DFT results

GaAl2P3 [Imm2], +3% biaxial strain in the (001) plane / PBEsol / longest Al bond length in the first coordination shell 2.392 Å / strain along the (001) plane normal -3.071 %
CSi3 [Pmn21] / GFN1-xTB (tight binding) / volume per atom 15.9 A^3/atom
SnGeSi2O8 [Cmmm] / PBEsol / zero-frequency electronic refractive index (directional average) 1.996
hexagonal tantalum disilicide / HSE06 (remark: without LO-TO splitting) / highest Γ-point phonon frequency 422 cm⁻¹
V2TaC2 [C2/c] / MACE-MPA-0 (machine-learned potential) / volume per atom 11.1 A^3/atom
Y4AsS3 [I4/mmm] / r2SCAN / ρ_calc 4.962 g/cm3 / mean nearest-neighbour distance 2.799 Å / unit-cell parameter a 5.609 Å / c-axis length 11.21 Å / average distance from the As site to its 6 nearest neighbors 2.806 Å
Mg2ZnO3 [I4/mmm], -1.2% uniaxial strain along [110] / PET-MAD-S 1.6 (machine-learned potential) / strain energy Es 1.025 meV per atom / uniaxial stress σ (positive in tension) -2.966 GPa
Pt9CdIn2 [P-3m1] / r2SCAN / ρ_calc 17.99 g/cm3 / mean nearest-neighbour distance 2.821 Å / unit-cell parameter a 5.675 Å / c-axis length 6.941 Å / mean nearest-neighbour (NN) distance of indium for a coordination number of 12 2.833 Å / mean nearest-neighbour (NN) distance of cadmium for a coordination number of 12 2.842 Å